{"formula": "MgB12", "sg": "Fm-3m, #225", "xc": "DFT (r2SCAN)", "density [g/cm³]": 2.50, "energy above competing phases [meV/atom]": 90, "cohesive energy [eV/atom]": 5.86, "observed": "MgB12 (phase not stated): density 2.44 g/cm³ (pycnometry)"}
{"formula": "CaPd3Au2", "sg": "P6/mmm", "xc": "DFT (r2SCAN)", "remark": "−0.72 eV and −1.29 eV on other faces", "adsorption energy of OH by r2SCAN [eV]": -1.03}
{"formula": "V4Mo2O13", "sg": "P1, #1", "xc": "r2SCAN+U", "volume [Å³ per atom]": 12}
{"formula": "In2BiTe", "sg": "P-3m1, #164", "case": "(0001) face", "xc": "r2SCAN+rVV10", "work function [eV]": 4.6}
{"formula": "Rb4BaI6", "sg": "R-3c, #167", "xc": "EOM-CCSD", "mean energy of the F centre's absorption band by EOM-CCSD [eV]": 2.14, "photon energy of the lowest part of the F centre's band by EOM-CCSD [eV]": 1.91, "splitting of the F centre's band by EOM-CCSD [eV]": 0.58}
{"formula": "Bi3SbTe6", "sg": "P2_1/m, #11", "xc": "DFT (r2SCAN)", "shear modulus [GPa]": 7, "Young's modulus [GPa]": 20}
{"formula": "La4Ti3O12", "sg": "R-3, #148", "case": "(0001) face", "xc": "band alignment (HSE06, as a correction to r2SCAN)", "barrier for electrons from cubic SiC by HSE06 [eV]": 2.86, "barrier for holes from cubic SiC by HSE06 [eV]": -0.44, "limiting barrier from cubic SiC by HSE06 at the most stable face [eV]": -0.44}
{"formula": "Pm3Al", "sg": "P6_3/mmc, #194", "xc": "DFT (r2SCAN)", "mean energy of a set of vacancies [eV]": 1.22}
{"formula": "Y3AlSe6", "sg": "Cmc2_1, #36", "xc": "DFT (r2SCAN)", "magnetic moment [μB per atom]": 0.0}
{"formula": "Er6MnBi2", "sg": "P-62m, #189", "case": "(0001) face", "xc": "DFT (r2SCAN)", "surface energy [J/m²]": 1.1}
{"formula": "ZrSe2", "sg": "P-3m1", "case": "interstitial Zn", "xc": "the study of a defect (r2SCAN+rVV10, against HSE06's band edges)", "defect's formation energy in mid-gap, under the growth that favours it [eV]": -0.42, "interstitial's formation energy in mid-gap, from its element [eV]": -0.67}
{"formula": "HfBeBi", "sg": "P4/nmm, #129", "xc": "r2SCAN+rVV10", "remark": "the magnetic order is undecided", "magnetic moment [μB per atom]": 0.1}
{"formula": "NaMgAs", "sg": "P4/nmm, #129", "xc": "hybrid DFT (HSE06)", "calculated least direct gap [eV]": 1.80, "calculated band gap with spin-orbit coupling [eV]": 1.71}
{"formula": "ZrCuSn", "sg": "Pnma", "xc": "DFT (r2SCAN)", "magnetic moment [μB per atom]": 0.0}
{"formula": "KCaI3", "sg": "Cmcm, #63", "xc": "hybrid DFT (HSE06)", "calculated least direct gap [eV]": 4.80, "density [g/cm³]": 3.69, "energy above competing phases [meV/atom]": 9, "observed": "density 3.81 g/cm³"}
{"formula": "AlTaO4", "sg": "P2/c, #13", "xc": "G₀W₀@r2SCAN (with r2SCAN's spin-orbit coupling added)", "calculated least direct gap by G0W0 with spin-orbit coupling [eV]": 6.25, "calculated excess of the least direct gap over the band gap by G0W0 with spin-orbit coupling [eV]": 0.27}
{"formula": "Al16Ti7NbO40", "sg": "Fmm2, #42", "xc": "DFT (r2SCAN)", "volume [Å³ per atom]": 10}
{"formula": "HgCdTeS", "sg": "Pna2_1, #33", "xc": "hybrid DFT (HSE06)", "calculated least direct gap [eV]": 1.07}
{"formula": "L-Mg2NF", "xc": "G0W0 with the Bethe-Salpeter equation (from r2SCAN)", "remark": "estimated for the indirect exciton, with the direct one at 4.43 eV", "calculated optical gap by G0W0 and the Bethe-Salpeter equation [eV]": 4.33}
{"formula": "RbCaSb", "sg": "P4/nmm, #129", "xc": "hybrid DFT (HSE06)", "calculated band gap [eV]": 2.1}
{"formula": "Be2Sn2AsP3", "sg": "C2, #5", "xc": "HSEsol", "calculated band gap [eV]": 1.4}
{"formula": "Bi24ScGa7O48", "sg": "Cm, #8", "xc": "r2SCANh", "calculated band gap with spin-orbit coupling [eV]": 3.13, "density [g/cm³]": 8.33, "energy above competing phases [meV/atom]": 75}
{"formula": "Zn(N3)2", "sg": "P2_1/c, #14", "case": "Li_Zn center", "xc": "the study of a defect (r2SCAN+rVV10, along one configuration coordinate)", "width of the defect's emission band at half its height, at 300 K [eV]": 0.87, "defect's Huang-Rhys factor": 331.5}
{"formula": "Y2Au2In", "sg": "P4/mbm, #127", "xc": "DFT (r2SCAN)", "volume [Å³ per atom]": 23}
{"formula": "Ag2MoBr6", "sg": "P-31c, #163", "xc": "r2SCAN+rVV10", "density [g/cm³]": 5.44, "energy above competing phases [meV/atom]": 19, "cohesive energy [eV/atom]": 2.90}
{"formula": "Sr3Co2O6", "sg": "R-3c, #167", "case": "(11-20) face", "xc": "the study of adsorption in HSE06+D4 (starting from r2SCAN's structures)", "adsorption energy of H by HSE06+D4 [eV]": -1.65}
{"formula": "MnCo5Al4", "sg": "P4/mmm, #123", "case": "(1 0 3) face", "xc": "DFT (r2SCAN)", "surface energy [J/m²]": 2.5}
{"formula": "Sc4SbS3", "sg": "P6_3/mmc, #194", "case": "(20-23) face", "xc": "r2SCAN+rVV10", "surface energy [J/m²]": 1.1}
{"formula": "MgIn7Nb8F48", "sg": "R-3, #148", "xc": "DFT (PBEsol)", "volume [Å³ per atom]": 21}
{"formula": "Ba5Bi3O", "sg": "I4/mcm, #140", "xc": "hybrid DFT (HSE06)", "remark": "without spin-orbit coupling", "complexity factor of the electrons in HSE06": 3.1, "electron mass in HSE06, in the lightest direction [mₑ]": 1.01, "electron mass in HSE06, in the heaviest direction [mₑ]": 10.63, "least vertical distance from the electrons' band to the next, near its edge, in HSE06 [eV]": 0.01, "assured complexity factor of the electrons in HSE06": 2.3, "assured density-of-states mass of the electrons in HSE06 [mₑ]": 2.32}
{"formula": "Hg4Se3S", "sg": "P-4m2, #115", "xc": "r2SCAN+rVV10", "share of the equilibrium shape on {001} [%]": 23.3}
{"formula": "Li2In2SiSe6", "sg": "Cc", "xc": "r2SCAN+rVV10", "bulk modulus [GPa]": 28}